Simulation summary

Si on Hf's site next to Sr on Hf's site in monoclinic HfO2 (P21/c) (charge -2, atom: Sr with 8 O at 2.27 to 3.13 Å, part of the defect) was studied in DFT (r2SCAN), where its Bader charge of Sr (ground state) equals 1.59 e.